DFT results

the reaction MoBr4(g) + 4/3 (CH3)3CNH2(g) → Mo(s) + 4/3 CH3C(CH2)CH3(g) + 2/3 N2(g) + 4 HBr(g) by r2SCAN+rVV10//rev-vdW-DF2 (remark: this method missed its lab check, putting depositions too far uphill) -> reaction energy (electronic) 3.58 eV, Gibbs reaction energy at 200 °C, all gases at 1 bar each 0.63 eV, Gibbs reaction energy at 300 °C, all gases at 1 bar each 0.13 eV, Gibbs reaction energy at 400 °C, all gases at 1 bar each -0.37 eV